{"formula": "orthorhombic Sr(BH4)2", "sg": "Pbcn", "case": "holes", "xc": "r2SCAN with spin–orbit coupling", "Seebeck coefficient at 600 K (doping 1e+18 per cm³) [μV/K]": 698, "Seebeck coefficient at 600 K (doping 1e+19 per cm³) [μV/K]": 500, "Seebeck coefficient at 600 K (doping 1e+20 per cm³) [μV/K]": 308, "Seebeck coefficient at 600 K (doping 1e+21 per cm³) [μV/K]": 143}
{"formula": "monoclinic Ta2PtSe7", "sg": "C2/m", "case": "holes", "xc": "HSE06 with spin–orbit coupling", "Seebeck coefficient at 600 K (doping 1e+18 per cm³) [μV/K]": -13, "Seebeck coefficient at 600 K (doping 1e+19 per cm³) [μV/K]": -13, "Seebeck coefficient at 600 K (doping 1e+20 per cm³) [μV/K]": -10, "Seebeck coefficient at 600 K (doping 1e+21 per cm³) [μV/K]": 39}
{"formula": "LaAlWO6", "sg": "P312", "case": "electrons", "xc": "r2SCAN with spin–orbit coupling", "Seebeck coefficient at 600 K (doping 1e+18 per cm³) [μV/K]": -638, "Seebeck coefficient at 600 K (doping 1e+19 per cm³) [μV/K]": -440, "Seebeck coefficient at 600 K (doping 1e+20 per cm³) [μV/K]": -248, "Seebeck coefficient at 600 K (doping 1e+21 per cm³) [μV/K]": -93}
{"formula": "Y3Au3Sb4", "sg": "I-43d", "case": "electrons", "xc": "HSE06 with spin–orbit coupling", "Seebeck coefficient at 600 K (doping 1e+18 per cm³) [μV/K]": -535, "Seebeck coefficient at 600 K (doping 1e+19 per cm³) [μV/K]": -342, "Seebeck coefficient at 600 K (doping 1e+20 per cm³) [μV/K]": -181, "Seebeck coefficient at 600 K (doping 1e+21 per cm³) [μV/K]": -57}
{"formula": "tetragonal RbZn4P3", "sg": "P4/mmm", "case": "holes", "xc": "r2SCAN with spin–orbit coupling", "remark": "The undoped crystal's own electrons and holes change the coefficient by 10 μV/K or more up to 10¹⁹ per cm³ at 600 K and up to 10²⁰ at 900 K, and the second set's often at heavier doping and lower temperature too. Those values, of which some even have their sign reversed, hang on the gap, and on giving electrons and holes the same relaxation time. r2SCAN usually makes a gap too narrow. HSE06 gives these bands a gap of 0.96 eV", "Seebeck coefficient at 600 K (doping 1e+18 per cm³) [μV/K]": 29, "Seebeck coefficient at 600 K (doping 1e+19 per cm³) [μV/K]": 450, "Seebeck coefficient at 600 K (doping 1e+20 per cm³) [μV/K]": 283, "Seebeck coefficient at 600 K (doping 1e+21 per cm³) [μV/K]": 104}
{"formula": "Hf2TiPt4Sb4", "sg": "I-42m", "case": "holes", "xc": "r2SCAN with spin–orbit coupling", "remark": "The undoped crystal's own electrons and holes change the coefficient by 10 μV/K or more up to 10¹⁸ per cm³ at 900 K, and the second set's often at heavier doping and lower temperature too. Those values hang on the gap, and on giving electrons and holes the same relaxation time. HSE06 gives these bands a gap of 1.19 eV", "Seebeck coefficient at 600 K (doping 1e+18 per cm³) [μV/K]": 658, "Seebeck coefficient at 600 K (doping 1e+19 per cm³) [μV/K]": 460, "Seebeck coefficient at 600 K (doping 1e+20 per cm³) [μV/K]": 266, "Seebeck coefficient at 600 K (doping 1e+21 per cm³) [μV/K]": 102}
{"formula": "hexagonal Na2Se2", "sg": "P63/mmc", "case": "holes", "xc": "r2SCAN with spin–orbit coupling", "remark": "The undoped crystal's own electrons and holes change the coefficient by 10 μV/K or more up to 10¹⁸ per cm³ at 600 K and up to 10¹⁹ at 900 K, and the second set's often at heavier doping and lower temperature too. Those values, of which some even have their sign reversed, hang on the gap, and on giving electrons and holes the same relaxation time. r2SCAN usually makes a gap too narrow. HSE06 gives these bands a gap of 1.27 eV", "Seebeck coefficient at 600 K (doping 1e+18 per cm³) [μV/K]": 662, "Seebeck coefficient at 600 K (doping 1e+19 per cm³) [μV/K]": 477, "Seebeck coefficient at 600 K (doping 1e+20 per cm³) [μV/K]": 297, "Seebeck coefficient at 600 K (doping 1e+21 per cm³) [μV/K]": 152}
{"formula": "cubic YCu4In", "sg": "F-43m", "case": "holes", "xc": "HSE06 with spin–orbit coupling", "Seebeck coefficient at 600 K (doping 1e+18 per cm³) [μV/K]": 13, "Seebeck coefficient at 600 K (doping 1e+19 per cm³) [μV/K]": 22, "Seebeck coefficient at 600 K (doping 1e+20 per cm³) [μV/K]": 96, "Seebeck coefficient at 600 K (doping 1e+21 per cm³) [μV/K]": 138}
{"formula": "tetragonal HoOCl", "sg": "P4/nmm", "case": "holes", "xc": "HSE", "Seebeck coefficient at 600 K (doping 1e+18 per cm³) [μV/K]": 788, "Seebeck coefficient at 600 K (doping 1e+19 per cm³) [μV/K]": 590, "Seebeck coefficient at 600 K (doping 1e+20 per cm³) [μV/K]": 394, "Seebeck coefficient at 600 K (doping 1e+21 per cm³) [μV/K]": 212}
{"formula": "monoclinic Al7BN8", "sg": "Cm", "case": "electron transport", "xc": "r2SCAN with spin–orbit coupling", "Seebeck coefficient at 600 K (doping 1e+18 per cm³) [μV/K]": -490, "Seebeck coefficient at 600 K (doping 1e+19 per cm³) [μV/K]": -295, "Seebeck coefficient at 600 K (doping 1e+20 per cm³) [μV/K]": -125}
{"formula": "Tl2CO3", "sg": "C2/m", "case": "holes", "xc": "HSE06 with spin–orbit coupling", "Seebeck coefficient at 600 K (doping 1e+18 per cm³) [μV/K]": 724, "Seebeck coefficient at 600 K (doping 1e+19 per cm³) [μV/K]": 526, "Seebeck coefficient at 600 K (doping 1e+20 per cm³) [μV/K]": 330, "Seebeck coefficient at 600 K (doping 1e+21 per cm³) [μV/K]": 148}
{"formula": "GaTaO4", "sg": "Cmmm", "case": "electrons", "xc": "HSE06 with spin–orbit coupling", "Seebeck coefficient at 600 K (doping 1e+18 per cm³) [μV/K]": -554, "Seebeck coefficient at 600 K (doping 1e+19 per cm³) [μV/K]": -358, "Seebeck coefficient at 600 K (doping 1e+20 per cm³) [μV/K]": -176, "Seebeck coefficient at 600 K (doping 1e+21 per cm³) [μV/K]": -70}
{"formula": "monoclinic K2Al2O3F2", "sg": "C2/m", "case": "electron transport", "xc": "HSE06 with spin–orbit coupling", "Seebeck coefficient at 600 K (doping 1e+18 per cm³) [μV/K]": -493, "Seebeck coefficient at 600 K (doping 1e+19 per cm³) [μV/K]": -298, "Seebeck coefficient at 600 K (doping 1e+20 per cm³) [μV/K]": -124}
{"formula": "orthorhombic Cs2BeF4", "sg": "Pnma", "case": "holes", "xc": "r2SCAN with spin–orbit coupling", "remark": "The holes are so heavy that they may hop rather than move in bands, which the calculation assumes", "Seebeck coefficient at 600 K (doping 1e+18 per cm³) [μV/K]": 839, "Seebeck coefficient at 600 K (doping 1e+19 per cm³) [μV/K]": 641, "Seebeck coefficient at 600 K (doping 1e+20 per cm³) [μV/K]": 442, "Seebeck coefficient at 600 K (doping 1e+21 per cm³) [μV/K]": 244}
{"formula": "orthorhombic MgZrN2", "sg": "Pnma", "case": "electron transport", "xc": "r2SCAN with spin–orbit coupling", "Seebeck coefficient at 600 K (doping 1e+18 per cm³) [μV/K]": -586, "Seebeck coefficient at 600 K (doping 1e+19 per cm³) [μV/K]": -389, "Seebeck coefficient at 600 K (doping 1e+20 per cm³) [μV/K]": -197, "Seebeck coefficient at 600 K (doping 1e+21 per cm³) [μV/K]": -63}
{"formula": "hexagonal Y3CuGeSe7", "sg": "P63", "case": "holes", "xc": "HSE06 with spin–orbit coupling", "Seebeck coefficient at 600 K (doping 1e+18 per cm³) [μV/K]": 582, "Seebeck coefficient at 600 K (doping 1e+19 per cm³) [μV/K]": 386, "Seebeck coefficient at 600 K (doping 1e+20 per cm³) [μV/K]": 204, "Seebeck coefficient at 600 K (doping 1e+21 per cm³) [μV/K]": 70}
{"formula": "triclinic SrB4O6F2", "sg": "P-1", "case": "electron transport", "xc": "HSE06 with spin–orbit coupling", "Seebeck coefficient at 600 K (doping 1e+18 per cm³) [μV/K]": -528, "Seebeck coefficient at 600 K (doping 1e+19 per cm³) [μV/K]": -331, "Seebeck coefficient at 600 K (doping 1e+20 per cm³) [μV/K]": -150}
{"formula": "orthorhombic Y2TiO5", "sg": "Pnma", "case": "electrons", "xc": "HSE06 with spin–orbit coupling", "Seebeck coefficient at 600 K (doping 1e+18 per cm³) [μV/K]": -712, "Seebeck coefficient at 600 K (doping 1e+19 per cm³) [μV/K]": -514, "Seebeck coefficient at 600 K (doping 1e+20 per cm³) [μV/K]": -315, "Seebeck coefficient at 600 K (doping 1e+21 per cm³) [μV/K]": -120}
{"formula": "tetragonal LiHgPO4", "sg": "P-421m", "case": "electron transport", "xc": "HSE06 with spin–orbit coupling", "Seebeck coefficient at 600 K (doping 1e+18 per cm³) [μV/K]": -480, "Seebeck coefficient at 600 K (doping 1e+19 per cm³) [μV/K]": -286, "Seebeck coefficient at 600 K (doping 1e+20 per cm³) [μV/K]": -116}
{"formula": "GeAsSe", "sg": "Pnna", "case": "electrons", "xc": "HSE06 with spin–orbit coupling", "Seebeck coefficient at 600 K (doping 1e+18 per cm³) [μV/K]": -646, "Seebeck coefficient at 600 K (doping 1e+19 per cm³) [μV/K]": -448, "Seebeck coefficient at 600 K (doping 1e+20 per cm³) [μV/K]": -257, "Seebeck coefficient at 600 K (doping 1e+21 per cm³) [μV/K]": -90}
{"formula": "monoclinic SrZnAs2O7", "sg": "P21/c", "case": "electron transport", "xc": "r2SCAN with spin–orbit coupling", "Seebeck coefficient at 600 K (doping 1e+18 per cm³) [μV/K]": -479, "Seebeck coefficient at 600 K (doping 1e+19 per cm³) [μV/K]": -284, "Seebeck coefficient at 600 K (doping 1e+20 per cm³) [μV/K]": -115}
{"formula": "triclinic C9H7NaO7", "sg": "P-1", "case": "electron transport", "xc": "HSE06 with spin–orbit coupling", "remark": "The electrons are so heavy that they may hop rather than move in bands, which the calculation assumes", "Seebeck coefficient at 600 K (doping 1e+18 per cm³) [μV/K]": -751, "Seebeck coefficient at 600 K (doping 1e+19 per cm³) [μV/K]": -553, "Seebeck coefficient at 600 K (doping 1e+20 per cm³) [μV/K]": -353, "Seebeck coefficient at 600 K (doping 1e+21 per cm³) [μV/K]": -146}
{"formula": "beta-SnS", "sg": "Cmcm", "case": "electrons", "xc": "HSE06 with spin–orbit coupling", "Seebeck coefficient at 600 K (doping 1e+18 per cm³) [μV/K]": -440, "Seebeck coefficient at 600 K (doping 1e+19 per cm³) [μV/K]": -256, "Seebeck coefficient at 600 K (doping 1e+20 per cm³) [μV/K]": -100}
{"formula": "B2S2O9", "sg": "C2", "case": "holes", "xc": "r2SCAN with spin–orbit coupling", "Seebeck coefficient at 600 K (doping 1e+18 per cm³) [μV/K]": 806, "Seebeck coefficient at 600 K (doping 1e+19 per cm³) [μV/K]": 607, "Seebeck coefficient at 600 K (doping 1e+20 per cm³) [μV/K]": 409, "Seebeck coefficient at 600 K (doping 1e+21 per cm³) [μV/K]": 216}